Computed values

Q: What does r²SCAN give for gold (no spin)?
A: The formation energy is 0.0 eV/atom.

Task: estimate the r²SCAN result for 3R-Ta2CS2 (space group R-3m).
Answer: formation energy -1.0 eV/atom